Calculated properties

Formula, Space group, System, Functional, Remark, Result
K2TiMoO6, P4/mmm, on the lattice of K2ZrMoO6, revTPSS, -, computed band gap 0.00 eV
InGa5N6, P3m1, -, r²SCAN, doubtful, mean electronic relative permittivity 6.104; long-wavelength refractive index (mean over directions) 2.471
molybdenum disulfide (MoS2), -, "freestanding sheet, in-plane uniaxial ε = -0.8%, ⊥ shortest lattice translation", GGA-PBEsol, without LO-TO splitting, highest zone-center phonon 474 cm⁻¹
rhombohedral LaAlO3, R-3c, "+3% biaxial strain in the (11-20) plane, other dimensions held", GGA-PBEsol, -, mean distance to the nearest neighbour 2.045 Å; shortest distance from Al to its first shell of neighbours 1.929 Å; longest distance from Al to its first shell of neighbours 1.951 Å
Ga5P4Sb, I-4m2, -, GFN1-xTB (tight binding), -, volume 23.7 Å³ per atom
AlSbO3, Pm-3m, -, GGA-PBE, -, shear modulus (Hill average) 113.7 GPa; Young's modulus (Hill average) 284.3 GPa; elastic constant C11 319.3 GPa; elastic constant C12 124.8 GPa; elastic constant C44 126.3 GPa
W2Mo2Se5Te3, P3m1, -, DFT-LDA, -, hole mass (harmonic mean over directions) 1.282 m_e
TiNiSi2, Pmn21, -, GGA-PBE, -, lattice constant a 3.807 Å; lattice constant b 5.524 Å; lattice constant c 4.987 Å; density 5.154 g/cm³; mean distance to the nearest neighbour 2.422 Å
lithium strontium orthosilicate (Li2SrSiO4), P3121, under 15 GPa, DFT-LDA, -, computed band gap 5.07 eV
NbWMo2S8, P3m1, +2.25% biaxial strain in the (0001) plane, PBE+D3(BJ), -, strain normal to the (0001) plane -0.632 %
Y2Sc2InN5, C2/m, -, HSE03, -, computed band gap 1.55 eV
In2TeSe, R3m, -, HSE06@PBE, -, computed smallest direct gap 0.555 eV